Computed values

1. Ta3PdIr2 (space group P4/mmm): HSE06 energy of formation -0.61 eV/atom
2. Cu6In2SnSb (space group Pmm2): GGA-PBEsol volume 16.8 Å³/atom
3. AlPTe₂Se₂ (space group P1): r²SCAN energy of formation -0.29 eV/atom
4. LaAu₂Zn₂ (space group I4/mmm): r²SCAN lattice constant a 4.153 Å, lattice constant c 12.09 Å, density 10.56 g/cm³, mean distance to the nearest neighbour 2.755 Å
5. SrPb₂SnTe₄ (space group P4/mmm), under +2.25% shear between [110] and [001]: HSE12 calculated smallest direct gap 1.192 eV
6. Pb₂Sn₃HgTe₆ (space group C2/m): r²SCAN lattice constant a 19.86 Å, lattice constant b 4.517 Å, lattice constant c 8.929 Å, density 7.390 g/cm³, mean distance to the nearest neighbour 3.145 Å, β of the conventional cell 103.0 °
7. Cs₃H₂F (space group I4/mmm): PBEsol+D3 volume 27.9 Å³/atom
8. Ba₂ZnAg₃Sn₄ (space group P4̄m2): LAK (remark: doubtful: it includes the strain energy of another functional's geometry) energy of formation -0.28 eV/atom
9. NbSe2Cl2, sheet, -2% uniaxial strain in its plane, at right angles to a shortest lattice vector: HSE06 transverse strain in the plane 0.986 %
10. Au₃B₂ (space group Imma): r²SCAN energy of formation 0.68 eV/atom
11. HfCrN (space group P4/nmm): PBEsol+DMFT largest lasting moment of a d shell in the paramagnet 0.338 μB, largest instantaneous moment of a d shell 2.013 μB, mass enhancement of the quasiparticles 1.382
12. InGaSe₃ (space group R3m): optB88-vdW (remark: doubtful: it includes the strain energy of another functional's geometry) energy of formation -0.47 eV/atom
13. FeCoPd₄ (space group P2₁/m): HSE06 net moment 1.11 μB/atom
14. Hg2SnSiAs4 (space group Fmm2): PET-OMAD-S (machine-learned potential) volume 26.0 Å³/atom
15. β-Li3N (space group P63/mmc), +4.5% shear strain between [11-20] and [1-100]: HSE06+BSE refractive index at 589 nm with excitons 2.579; vs experiment: unstrained Li3N (P6/mmm): refractive index = 2.12 (at 589 nm)
16. KCdCO₃F (space group P6̄m2), under an applied pressure of 6 GPa: GGA-PBEsol mean electron mass 0.41 m_e